Simulation summary

Crystal & System & Functional & Remark & Hf Bader charge (ground state) [e] & Final-state partial charge on Hf from Bader analysis, including the charge of the core hole [e] \\
\hline
hydroxylated monoclinic HfO2(-111), with 2.3 terminal OH and 2.3 bridging OH per nm² & surface Hf atom (bonded to 6 O, and to C of the adsorbate; 1.6 Å below the adsorbate-free surface's top heavy atom) beside the adsorbed product of the step O-H* + AlMe3 → O-AlMe2* + CH4, coverage 0.76 per nm² & r2SCAN on r2SCAN+rVV10 geometries & the product may have lower forms & 2.64 & 2.76 \\